tetragonal Sm$_{2}$BiO$_{2}$ (space group I4/mmm, tetragonal) by r2SCAN (remark: has imaginary modes; may be too low, without LO-TO splitting) → phonon cut-off frequency ν$_{max}$ 583 1/cm